Relaxed structures from a DFT study of Ce on Al's site in InAl7N8 (Cm)

They can include metastable forms and reference structures, such as a clean host or a free molecule. Learned potentials proposed many of the starting structures, and made any amorphous part.

A periodic cell (Al27CeIn4N32, charge -1, net moment 2 μB), relaxed in DD-RSH-CAM:
64
Lattice="-5.0701 6.3149 5.4776 5.0701 6.3149 -5.4776 -5.1002 6.3149 -5.4806" pbc="T T T"
Al 0.038 11.001 -8.21
N -0.757 9.493 -7.431
Al -2.655 9.405 -7.326
Ce -2.589 12.63 -7.314
Al -2.655 15.855 -7.325
N -0.223 12.63 -7.248
N -3.017 6.315 -5.463
In 5.047 6.316 -5.463
N -3.164 9.49 -5.45
In 0 9.485 -5.485
N 2.1 9.543 -5.498
N -3.164 15.771 -5.45
Al -0.039 6.315 -5.425
N 1.922 6.316 -5.417
Al -5.119 9.513 -5.435
Al -5.119 15.748 -5.435
N -2.971 12.631 -5.062
Al 2.523 7.981 -4.577
N -0.699 7.799 -4.516
Al -2.552 7.895 -4.547
N -5.758 8.017 -4.455
N -5.758 17.244 -4.455
N -5.756 10.955 -4.438
Al -2.533 11.026 -4.394
N -0.639 11.148 -4.434
Al -2.532 14.235 -4.393
N -5.755 14.305 -4.439
N 1.741 4.456 -2.903
N 1.741 8.175 -2.902
N -3.155 4.673 -2.753
N -3.156 7.958 -2.753
Al -0.115 4.704 -2.744
Al -5.033 7.945 -2.732
Al -0.115 7.928 -2.745
Al -5.113 11.033 -2.706
Al -0.013 11.077 -2.695
Al -5.113 14.227 -2.707
N -3.208 11.003 -2.617
N -3.208 14.258 -2.617
N -0.824 6.316 -2.065
N -5.827 9.453 -1.952
N -0.737 12.63 -1.94
N -0.613 3.119 -1.789
Al -2.501 3.17 -1.807
Al -2.707 6.316 -1.841
Al -2.501 9.461 -1.807
N -0.613 9.512 -1.789
Al -7.584 12.63 -1.798
N -5.667 12.63 -1.794
Al -2.625 12.63 -1.806
In 0.013 6.314 -0.053
N -2.969 9.403 -0.021
In -5.07 9.461 -0.007
Al -5.016 6.316 0.112
N -3.097 6.315 0.075
Al -2.547 10.965 0.9
Al -7.622 11.051 0.931
Al -2.515 4.754 0.982
N -5.709 7.798 1.043
Al -2.515 7.877 0.982
N -5.769 11.148 0.962
N -3.174 4.811 2.789
N -3.173 7.82 2.789
Al -5.083 7.869 2.783

A periodic cell (Al27CeIn4N32, charge -2, net moment 1 μB), relaxed in DD-RSH-CAM:
64
Lattice="-5.0701 6.3149 5.4776 5.0701 6.3149 -5.4776 -5.1002 6.3149 -5.4806" pbc="T T T"
Al 0.004 11.008 -8.21
N -0.746 9.483 -7.418
Al -2.642 9.415 -7.334
Ce -2.724 12.63 -7.26
N -0.287 12.63 -7.265
Al -2.642 15.845 -7.335
N -3.009 6.315 -5.459
In 5.056 6.316 -5.465
In 0.005 9.473 -5.469
Al -5.096 9.558 -5.457
N 2.101 9.558 -5.521
Al -5.096 15.702 -5.457
Al -0.025 6.316 -5.402
N 1.94 6.316 -5.432
N -3.137 9.479 -5.443
N -3.137 15.782 -5.443
N -2.985 12.631 -4.992
Al 2.547 7.996 -4.603
N -0.689 7.794 -4.49
Al -2.543 7.888 -4.536
N -5.739 8.034 -4.481
N -5.739 17.226 -4.481
N -5.78 10.953 -4.408
Al -2.531 11.018 -4.393
N -0.634 11.148 -4.435
Al -2.531 14.243 -4.393
N -5.78 14.308 -4.408
N 1.769 4.408 -2.968
N 1.769 8.223 -2.967
N -3.178 4.681 -2.756
N -3.179 7.951 -2.756
Al -0.068 4.699 -2.703
Al -5.066 7.938 -2.732
Al -0.068 7.932 -2.703
Al -5.112 11.034 -2.698
Al -0.01 11.079 -2.696
Al -5.112 14.226 -2.697
N -3.209 10.994 -2.614
N -3.209 14.267 -2.614
N -0.846 6.315 -2.089
N -5.816 9.463 -1.94
N -0.736 12.63 -1.944
N -0.624 3.105 -1.802
Al -2.505 3.184 -1.819
Al -2.711 6.316 -1.847
Al -2.505 9.447 -1.819
N -0.624 9.526 -1.802
Al -7.578 12.631 -1.791
N -5.66 12.63 -1.777
Al -2.624 12.63 -1.821
In 0.004 6.316 -0.06
N -2.969 9.388 -0.042
In -5.065 9.473 0.009
Al -5.045 6.315 0.084
N -3.115 6.315 0.07
Al -2.523 10.95 0.874
Al -7.612 11.058 0.942
Al -2.527 4.751 0.988
N -5.704 7.798 1.042
Al -2.527 7.88 0.988
N -5.759 11.152 0.987
N -3.175 4.819 2.801
N -3.175 7.812 2.8
Al -5.08 7.867 2.782
